First-principles data

Calculations on trigonal MgInAsTe [P-3m1] with r2SCAN+rVV10 yield a volume of 26.8 Å³ per atom.
With r2SCAN+rVV10, we obtain for a neutral vacant sulfur site in triclinic CaMgMo6S8 [P1] (S-rich) a formation energy of 3.57 eV.